Computed values

Task: estimate the HSE06 hybrid DFT result for an O-vacancy complex with 2 N in place of 2 neighboring O, near the interface between amorphous Al2O3 and the amorphous InGaZnO4 beneath it (0.4 Å from interface 2 on the amorphous Al2O3 side) (remark: one site in one model; includes a wider rearrangement of the stack; an unsure charge correction; a lower structure may be missing; a nearby site is lower; a lower state of another sort isn't counted; not checked against measurements).
Answer: reaction energy of passivation referenced to N2 and O2 molecules (exothermic < 0), Fermi level at amorphous InGaZnO4 mid-gap 5.56 eV